Computed values

When Ta2Nb2Ir5 (Immm) is calculated with DFT (LDA) (remark: doubtful: it includes the strain energy of another functional's geometry), the alloy formation enthalpy from the I4/mmm parent compounds Ta4Ir5 and Nb4Ir5 is 1.073 meV atom⁻¹.